Calculated properties

We ran DFT-HSE06 on AgGaSrZn in Cm and found that its calculated band-gap energy is 0.00 eV.